DFT results

Within DFT (r2SCAN), YBO2Se (Cmc21) is found to have a shear modulus of 19 GPa and a Young's modulus of 51 GPa.
TlCa$_2$AsTe$_4$ (P2$_1$/m) was studied in DFT (r2SCAN), where its calculated band gap equals 0.94 eV.